DFT results

CaAuCd3 [I4mm]
functional: r2SCAN+D3(BJ)-ATM
density of states within about 0.2 eV of the Fermi level: 0.474 states/eV per atom

TiNiAs [P6₃/mmc]
functional: DFT-r2SCAN
remark: doubtful: it relaxed to a cell whose proportions differ from the given one's by over 8%
density of states within about 0.2 eV of the Fermi level: 0.791 states/eV per atom

Pd₃In [Pm-3m], (111)-plane biaxial strain: -0.75%
functional: DFT (LDA)
density of states within about 0.2 eV of the Fermi level: 0.800 states/eV per atom
mean Fermi velocity: 3.629 10⁵ m/s
energy relative to the unstrained cell: 1.699 meV/atom
mean in-plane stress, positive in tension: -2.447 GPa

BaLaNb2O6 [P4/mmm]
functional: DFT-HSE06
density of states within about 0.2 eV of the Fermi level: 0.295 states/eV per atom

VPbO2 [R-3m], -2% uniaxial strain along [11-20]
functional: DFT-HSE06
remark: doubtful: the cells may be in different spin or electronic states, so their differences needn't come from the stated change
density of states within about 0.2 eV of the Fermi level: 0.098 states/eV per atom
spin polarisation near the Fermi level: 21.45 %
energy relative to the unstrained cell: -10.67 meV/atom
uniaxial stress, positive in tension: 0.939 GPa

ScHf₂N₃ [P-3m1]
functional: DFT-r2SCAN
density of states within about 0.2 eV of the Fermi level: 0.243 states/eV per atom
Drude plasma energy (mean over directions): 7.122 eV
Drude plasma energy (in the basal plane): 7.463 eV
Drude plasma energy (along c): 6.388 eV
resistivity times mean free path, ρλ (mean over directions): 9.440 10⁻¹⁶ Ω m²
resistivity times mean free path, ρλ (in the basal plane): 8.608 10⁻¹⁶ Ω m²

LaPtZn2 [R3m]
functional: DFT-PBEsol
density of states within about 0.2 eV of the Fermi level: 0.604 states/eV per atom
mean Fermi velocity: 4.628 10⁵ m/s
shear modulus (Hill average): 26.43 GPa
Young's modulus (Hill average): 71.91 GPa
elastic constant C11: 143.0 GPa
elastic constant C12: 90.62 GPa

BeTa [Cmcm]
functional: SCAN
density of states within about 0.2 eV of the Fermi level: 0.650 states/eV per atom
mean Fermi velocity: 4.604 10⁵ m/s